Calculated properties

With r²SCAN, we obtain for In-for-Nb substitution in amorphous NbN (mean value over the sites sampled) (remark: not checked against measurements; a learned potential made the glass; some hops differ from the host atom's; sites were chosen for an easy hop of the host's atom) a defect-pair binding energy with a neighbouring V_Nb (positive: attractive, negative: repulsive) of 0.41 eV.